First-principles data

r2SCAN+rVV10 run on Ba5BeB2N6 (P4/mmm), (110) surface (remark: perhaps lowered by a distortion) finished: surface energy = 1.55 J/m²